At the RPBE + Boltzmann transport level, Al1 Lu2 Ni2 (space group Immm, no. 71) (remark: the same calculation in r2SCAN missed its lab check) shows a phonon-limited resistivity at 373 K (along a) of 15.2 μΩ cm, a phonon-limited resistivity at 373 K (along b) of 59.1 μΩ cm, a phonon-limited resistivity at 373 K (along c) of 31.3 μΩ cm and a phonon-limited resistivity at 373 K (averaged over directions) of 26.2 μΩ cm.
At the r2SCAN+rVV10 level, a slab model of the tetragonal HfO2 (101) surface (P42/nmc, free-standing, 6 cation layers) (indexed on a 3.6 × 3.6 × 5.2 Å cell, with 2 H2O taken up on each face, doped with 1 Al for Hf and 1 interstitial H per 45 Å² cell, dopants in the outermost cation layer at the face with the lower vacuum level before doping) (remark: not checked against measurements; the doped film is only metastable; sensitive to the arrangement of H; the k-mesh can miss a band edge) shows an ionisation energy (face with the higher vacuum level before doping) of 6.88 eV, an ionisation energy (face with the lower vacuum level before doping) of 6.54 eV, an electron affinity (face with the higher vacuum level before doping) of 1.97 eV, an electron affinity (face with the lower vacuum level before doping) of 1.63 eV and a calculated band gap (counting any surface states) of 4.91 eV.
According to r2SCAN+rVV10, a single Bi adatom at an A step (with a square microfacet) of Rh(111) (remark: this method missed its lab check on metal adatoms; the slab's magnetism may be an artefact) has an adsorption energy at the step's foot, from the free atom (negative if bound) of -5.300 eV.
At the ωB97M-V/C-PCM//B3LYP-D4 level, the aqueous oxidation of the Si-Si bond of SiF3-SiH2SiH3 (a cluster model of silicon) by HO2⁻ (3 further explicit waters, etchant at 1 mol/L, multistep oxidation) (remark: this method missed its lab check; the change with temperature is unreliable; another path, with a much lower barrier, may be taken instead) shows a log10 of the Eyring rate per bond in s⁻¹ (80 °C, 1 mol/L of etchant) of 2.4.
According to hybrid DFT (HSE06), Ta on Zr's site next to interstitial O in monoclinic ZrO2 (space group P21/c) (charge 0, spin 1/2, about C1 symmetry, nucleus: Zr with 8 O at 2.05 to 2.39 Å, 2.19 Å from the atom with the most spin) (remark: this charge is never the stable one; the isotropic part is numerically unsure by about 3 MHz; the isotropic part lacks core polarization) has a principal ⁹¹Zr hyperfine value (smallest in size) of 11.5 MHz, a principal ⁹¹Zr hyperfine value (middle in size) of 12.5 MHz and a principal ⁹¹Zr hyperfine value (largest in size) of 13.5 MHz.
According to r2SCAN+rVV10, the etch step (*O)3SiF + HF(g) → (*O)2SiF2 + *OH (HF breaking the Si-O back bond; biaxially strained by -4%) on hydroxylated (101) face of α-cristobalite (SiO2) bearing 4.9 Q³ silanols per nm² (1.50 nm² surface cell) has a highest occupied level of the slab (before the step, relative to vacuum) of -8.29 eV, a lowest unoccupied level of the slab (before the step, relative to vacuum) of -1.46 eV and a change in the cell's outward dipole (at the transition state, from the surface before the step) of -0.09 e Å.
At the RPBE on r2SCAN+rVV10 geometries level, polar o-phase (Pca21) Hf0.5Zr0.5O2(001) with RuAl(110) top and bottom contacts shorted together (8 cation planes thick, ordered alloy, CsCl-type RuAl strained to fit the film, abrupt single-domain model, polarization counted from cubic fluorite, with 1/2 O removed and 1/2 F added for each outermost cation at its top interface, polarized toward the top interface) (remark: not checked against measurements) shows an out-of-plane electric field in the film (negative if it opposes the polarization) of 3.1 MV/cm.
According to optB88-vdW//rev-vdW-DF2, the elementary step Si3H8* → SiH3SiHSiH3* + H* on the Si termination of NbSi2(10-12) at 5.2 nm⁻² I precoverage (surface cell area 1.53 nm²) (remark: the same calculation in rev-vdW-DF2 missed its lab check on clean surfaces' barriers; an adsorbed state may be short-lived; the layer rearranges into a higher form than its reference, and a lower one may exist) has an activation barrier from the adsorbed reactant of 0.51 eV.
According to r2SCAN+rVV10, CHF3 adsorbed on the hydroxylated (010) surface of β-Ga2O3 bearing 5.8 terminal OH/nm² and 5.8 bridging OH/nm² (adsorbed as the whole molecule, 0.73 per square nanometre) has a shortest nonbonded distance from adsorbate F to surface Ga of 2.55 Å, a largest change in C-F bond length on adsorption of 0.034 Å and a largest change in C-H bond length on adsorption of -0.001 Å.
According to DFT (r2SCAN), an In atom (bonded to 6 O; 3.85 Å from the defect) at an O vacancy holding two H (charge 0; as two H on metals; the missing O was bonded to 2 In and 1 Ga; nearest metals Ga at 2.0 Å, In at 2.0 Å, In at 2.2 Å, Ga at 3.2 Å and Ga at 3.4 Å) in non-crystalline In–Ga–Zn oxide with [In]:[Ga]:[Zn] = 3:2:1 (remark: not checked against measurements; a learned potential made the glass; with the core hole its sign may differ) has an initial-state In 1s binding-energy shift (relative to its element's mean in the defect-free film) of 0.06 eV and an initial-state In 1s binding-energy shift (relative to the same atom without the defect) of 0.01 eV.
According to DFT (PBEsol), hydrogen diffusion in bulk face-centered cubic iridium (remark: the same calculation in r2SCAN missed its lab check) has an activation energy including any defect formation of 0.43 eV.
At the rev-vdW-DF2 level, the band of the antisymmetric C-H stretch of CH3 bonded to Si (6 modes per cell) at the reacting site after the step SiMe3(NMe2) → SiMe3* + NMe2* on adsorbate-free Cu(110) (cell area 1.1 nm²) (remark: not checked against measurements; the product may have lower forms) shows an infrared intensity (per cell, field normal to the surface) of 16 km/mol.
According to HISS, a-Sn-Zn-O (Sn:Zn = 1:1) containing an H_i defect (site-averaged value) (remark: a learned potential made the glass; not checked against measurements; only 5 of 18 sites gave a value; in r2SCAN it would probably ionise first at most sites; a larger cell would probably lower r2SCAN's barrier at some sites) has a lowest single-hop barrier (charge -1, from H on metal to a hydroxyl) of 0.93 eV.
At the rev-vdW-DF2 level, the NiCl2* → NiCl* + Cl* step on Ni-terminated δ-Ni2Si(100), indexed with b < a < c, at an H precoverage of 11.5 nm⁻² (surface cell area 1.05 nm²) (remark: this method missed its lab check on clean surfaces' barriers; the layer rearranges into a higher form than its reference, and a lower one may exist) shows a reverse activation barrier from the separately adsorbed products of 0.97 eV.
At the r2SCAN on HSE06 geometries level, Li_{Zn}-Mg_{Zn} in indium gallium zinc oxide (space group P2/m, no. 10) (Ga and Zn ordered in rows, charge +1, spin 1, about Cs symmetry, nucleus: Mg with 5 O at 1.97 to 2.17 Å, part of the defect, 4.11 Å from the atom with the most spin) (remark: the isotropic part lacks core polarization) shows an isotropic ²⁵Mg hyperfine coupling a of 0.12 MHz and an axial ²⁵Mg hyperfine coupling b (A∥ = a + 2b) of -0.05 MHz.
At the r2SCAN+rVV10 level, S/Si(100), coverage 0.8 S nm⁻², adsorbed on the clean p(2×2) buckled-dimer reconstruction (1.18 nm² surface cell) (remark: from a provisional projection) shows a mean S-Si ICOHP (added S bonded to 2 Si) of -5.80 eV and a mean S-Si bond order ICOBI (added S bonded to 2 Si) of 0.93.